Q: What does PBEsol+U give for La2NiO4 (space group Cmce)?
A: The highest polar longitudinal optical phonon frequency is 671 cm⁻¹.